First-principles data

rhombohedral Sb2Se3 in R-3m
functional: PET-OMat-S+D3(BJ) (machine-learned potential)
c44: 24.09 GPa

Mg2CdZnO4 in P4mm
functional: MACE-MPA-0 (machine-learned potential)
c44: 57.98 GPa